SrLiAs [P-6m2, hexagonal] by r²SCAN+rVV10 => bulk modulus K 42 GPa